When Cl on the O site in Cs2TeO2F4 (C2/m, No. 12) (substitution level 1/8) is calculated with GGA-PBEsol, the net spin moment of the cell is 1 μB and the largest spin moment on one atom is 0.246 μB.

We ran HISS on P on the S site (site 1 of 3) in In5Ga3Se5S3 (P3m1, No. 156) (substitution level 1/9) (remark: doubtful) and found that its net spin moment of the cell is 1 μB.

We ran r2SCAN+rVV10 on Mo on the Re site in ReO2F3 (P2_1/c, No. 14) (substitution level 1/8) and found that its net spin moment of the cell is 1 μB and its largest spin moment on one atom is 0.760 μB.

When N on the O site (3-fold site) in Mg2WO5 (Cmcm, No. 63) (substitution level 1/30) is calculated with r2SCAN+D3(BJ)-ATM, the net spin moment of the cell is 1 μB and the largest spin moment on one atom is 0.625 μB.

We ran BEEF-vdW on a neutral Ni antisite on the Ir site in IrNi5 (P-62m, No. 189) (periodic cell with 36 atoms) (remark: doubtful) and found that its net spin moment of the cell is 24.89 μB.

We ran SCAN+rVV10 on Ge substituting for Al (site 4 of 4) in InAl2P3 (P3m1) (1 in 16) (remark: doubtful: the moment doesn't fit the electron count, so bands are partly filled on this k-mesh) and found that its net spin moment of the cell is 0.556 μB and its largest spin moment on one atom is 0.076 μB.

We ran r2SCAN+rVV10 on Ta on the W site in triclinic CuWO4 (substitution level 1/4) (remark: not the ground state) and found that its net spin moment of the cell is 3 μB and its largest spin moment on one atom is 0.696 μB.

When Mn on the Cu site in stannite Cu2CdSnSe4 (dopant: Mn, 6.25%) is calculated with DFT-LDA (remark: doubtful: the moment doesn't fit the electron count, so bands are partly filled on this k-mesh), the net spin moment of the cell is 4.759 μB and the largest spin moment on one atom is 4.538 μB.

When Cd substituting for In in La3InO6 (Cmc21) (1 in 4) is calculated with r²SCAN, the net spin moment of the cell is 1 μB and the largest spin moment on one atom is 0.532 μB.

We ran DFT-LDA on Ag on the Ga site in GaSb (dopant: Ag, 3.7%) (remark: doubtful) and found that its net spin moment of the cell is 0.384 μB and its largest spin moment on one atom is 0.044 μB.

When Te substituting for Sc in scheelite-type ScVO4 (I41/a) (1 in 10) is calculated with GGA-PBEsol, the net spin moment of the cell is 1 μB and the largest spin moment on one atom is 0.117 μB.

We ran GGA-PBEsol on O on the F site in KPF6 (R-3, No. 148) (dopant: O, 8.33%) and found that its net spin moment of the cell is 1 μB and its largest spin moment on one atom is 0.693 μB.

We ran AM05 on Ag on the Zn site (site 2 of 3) in Zn2SiO4-V (Imma, No. 74) (substitution level 1/8) and found that its net spin moment of the cell is 1 μB and its largest spin moment on one atom is 0.425 μB.

When the neutral O self-interstitial in YCuO3 (Pnma, No. 62) (periodic cell with 40 atoms) is calculated with r²SCAN, the net spin moment of the cell is 0.000 μB.

When neutral interstitial Li in VSn4S5Se5 (P3m1, No. 156) (periodic cell with 45 atoms) is calculated with BEEF-vdW (remark: doubtful: the cells may differ in a second way, such as a distortion that only some of them made, so their differences needn't come from the stated change), the net spin moment of the cell is 3.358 μB and the largest spin moment on one atom is 1.618 μB.

We ran PBEsol+U on Re on the Ni site in 2H-BaNiO3 (substitution level 1/6) and found that its net spin moment of the cell is 3 μB and its largest spin moment on one atom is 1.499 μB.

When a neutral As vacancy defect (site 1 of 5) in Ga6Al2P3As5 (Pm, No. 6) (periodic cell with 32 atoms) is calculated with DFT-LDA (remark: doubtful), the net spin moment of the cell is 0.002 μB and the largest spin moment on one atom is 0.000 μB.

We ran r²SCAN on Bi on the Si site in Mg2SiTe4 (I-42m, No. 121) (substitution level 1/8) and found that its net spin moment of the cell is 1 μB and its largest spin moment on one atom is 0.141 μB.

When a neutral Ba vacancy defect (next to 2 Ge, 3 I and 1 Te) in Ba4GeTeI2 (P2/m, No. 10) (periodic cell with 32 atoms) is calculated with GGA-PBEsol (remark: doubtful: the moment doesn't fit the electron count, so bands are partly filled on this k-mesh), the net spin moment of the cell is 0.985 μB and the largest spin moment on one atom is 0.175 μB.

When neutral interstitial F in KMnCl3 (P2_1/m, No. 11) (periodic cell with 30 atoms) is calculated with r²SCAN (remark: not the ground state), the net spin moment of the cell is 29 μB and the largest spin moment on one atom is 4.453 μB.

We ran r2SCAN+rVV10 on W on the Sn site in Sr2SnO4 (P4_2/ncm, No. 138) (substitution level 1/4) and found that its net spin moment of the cell is 2 μB and its largest spin moment on one atom is 1.010 μB.

We ran r2SCAN+D3(BJ) on Cu on the Si site in orthorhombic SiSe2 (substitution level 1/12) and found that its net spin moment of the cell is 1 μB and its largest spin moment on one atom is 0.182 μB.

We ran GGA-PBEsol on Pt on the Ag site in AgBC4N4 (P-43m, No. 215) (substitution level 1/4) and found that its net spin moment of the cell is 1 μB and its largest spin moment on one atom is 0.560 μB.

When neutral interstitial Cu in Sn2Si5CGe6 (P1, No. 1) (periodic cell with 28 atoms) is calculated with vdW-DF2 (remark: doubtful), the net spin moment of the cell is 0.002 μB and the largest spin moment on one atom is 0.000 μB.

When Nb on the Si site in HP3-SiS2 (substitution level 1/8) is calculated with GGA-PBEsol, the net spin moment of the cell is 1 μB and the largest spin moment on one atom is 0.576 μB.

We ran r²SCAN on N substituting for O (next to 1 Fe and 1 Ti) in SrBiFeTiO6 (R3) (1 in 24) (remark: not the ground state) and found that its net spin moment of the cell is 19 μB and its largest spin moment on one atom is 4.003 μB.

We ran DFT-LDA on Cd on the In site (4-fold site) in MgZnIn4O8 (R3m, No. 160) (dopant: Cd, 25%) and found that its net spin moment of the cell is 0.991 μB and its largest spin moment on one atom is 0.136 μB.

When W on the Mg site in orthorhombic MgGeN2 (Pna2_1, No. 33) (substitution level 1/8) is calculated with r2SCAN+D3(BJ), the net spin moment of the cell is 2 μB.

When B on the N site (next to 2 Hf, 2 Ti and 2 V) in Hf2Ti3VN6 (Pm, No. 6) (substitution level 1/12) is calculated with HSEsol, the net spin moment of the cell is 3.544 μB and the largest spin moment on one atom is 1.443 μB.

When a neutral P antisite on the Al site (next to 1 As and 3 P) in Ga3Al3P5As (P2, No. 3) (periodic cell with 24 atoms) is calculated with HLE17 (remark: doubtful), the net spin moment of the cell is 0.079 μB.

When Ru on the Ag site in AgNCO (P2_1/m, No. 11) (substitution level 1/8) is calculated with r²SCAN, the net spin moment of the cell is 3 μB and the largest spin moment on one atom is 2.121 μB.

We ran GGA-PBEsol on Sb on the Se site in SrSeO3 (Pnma, No. 62) (dopant: Sb, 12.5%) (remark: doubtful) and found that its net spin moment of the cell is 0.333 μB and its largest spin moment on one atom is 0.058 μB.